Calculated properties

- Co3Ni4Ge4 (P3m1), +1% isotropic strain within the (11-20) plane: PET-OMat-S (machine-learned potential) energy relative to the unstrained cell 1.667 meV/atom, mean in-plane stress, positive in tension 2.063 GPa
- In4NPAs2 (Pm), +1.2% uniaxial strain along [010]: PET-OMAD-S (machine-learned potential) energy relative to the unstrained cell 0.922 meV/atom, uniaxial stress, positive in tension 0.985 GPa
- 51R-SiC, under uniaxial strain of +0.75% in the [0001] direction: DFT (r2SCAN) energy relative to the unstrained cell 1.018 meV/atom, uniaxial stress, positive in tension 4.192 GPa
- α-Si3N4 (P31c), sheared by +4.5% between the [11-20] and [0001] axes: DFT (PBE) energy relative to the unstrained cell 8.391 meV/atom, shear stress 5.568 GPa
- Hg2STe (P3m1), under uniaxial strain of +2% in the [0001] direction: DFT (PBEsol) energy relative to the unstrained cell 2.116 meV/atom, uniaxial stress, positive in tension 1.216 GPa
- BaSrO2 (R-3m), -4.5% isotropic strain within the (0001) plane: rigid-ion Morse (force field) energy relative to the unstrained cell 24.08 meV/atom, mean in-plane stress, positive in tension -4.796 GPa
- moganite (SiO2), under uniaxial strain of +2% in the [001] direction: PET-OMat-S (machine-learned potential) (remark: doubtful) energy relative to the unstrained cell 0.838 meV/atom, uniaxial stress, positive in tension 1.117 GPa
- SnSi4C5 (Cm), under uniaxial strain of -1% in the [010] direction: PET-OMAD-S (machine-learned potential) energy relative to the unstrained cell 1.292 meV/atom, uniaxial stress, positive in tension -3.696 GPa
- Cd2PI (R3m), -1% isotropic strain within the (0001) plane: PBE+D3 energy relative to the unstrained cell 2.062 meV/atom, mean in-plane stress, positive in tension -0.991 GPa
- GeBi2Sb2Se7 (P3m1), -1% isotropic strain within the (0001) plane: DFT (LDA) energy relative to the unstrained cell 1.682 meV/atom, mean in-plane stress, positive in tension -1.059 GPa
- wurtzite InN (P6_3mc), -1.2% isotropic strain within the (0001) plane: PET-OMat-S (machine-learned potential) energy relative to the unstrained cell 3.434 meV/atom, mean in-plane stress, positive in tension -2.936 GPa
- W3Mo2 (C2/m), +1% isotropic strain within the (010) plane: PET-OMAD-S (machine-learned potential) energy relative to the unstrained cell 4.147 meV/atom, mean in-plane stress, positive in tension 4.143 GPa